Calculated properties

diamond cubic silicon (space group Fd-3m, no. 227), substitutional Tc atom (Tc_Si), net charge +1, total spin 1, approximate point group Td; PBEsol on HSE06 geometries (remark: not fully relaxed; another electronic state than HSE06's; not a gapped ground state in this method); total silicon spin population: 1.50 electrons; total technetium spin population: 0.50 electrons